Within rev-vdW-DF2, BaSn3O4 [Cm, No. 8] is found to have a Ba-site bond length averaged over the 4 nearest neighbours of 2.575 angstrom.